First-principles data

* Hf (0001) bonded to LaScO₃ (001): r2SCAN+rVV10 with HSE06 band edges electron injection barrier 1.46 eV
* VP₄ contact on F-terminated diamond (001): r²SCAN interface energy -3.28 J/m2
* cubic Cr₃Si (111) on tetragonal MoO₂ (101): r2SCAN+rVV10 work of interfacial separation 3.74 J/m2, minimum distance across the interface d_min 1.74 angstrom
* orthorhombic AuSn₄ (110) on hexagonal Ru (0001): r2SCAN+rVV10 work of interfacial separation 3.01 J/m2, minimum distance across the interface d_min 2.57 angstrom, contact potential difference Φ(film) − Φ(substrate) -0.79 eV
* bilayer RhTeCl: r2SCAN+rVV10 (remark: this method failed a lab check: normal stiffness) normal stiffness per unit area 45.6 GPa/nm
* B₀.₉Al₀.₁O₁.₂₉N₀.₁₄/GaN insulator-semiconductor interface: r²SCAN (remark: a learned potential made the glass) gate insulator density ρ_ins 1.712 g/cm3, high-frequency dielectric constant of the insulator 2.125
* amorphous B2Si2O7 on SiGe: r²SCAN (remark: a learned potential made the glass; this method failed its lab check) gate insulator density ρ_ins 1.890 g/cm3, high-frequency dielectric constant of the insulator 2.024
* monoclinic SrBi₂O₄ (100) on hexagonal Li₃N (10-10): r2SCAN+rVV10 work of interfacial separation 0.45 J/m2, minimum distance across the interface d_min 2.02 angstrom, interfacial dipole energy -0.06 eV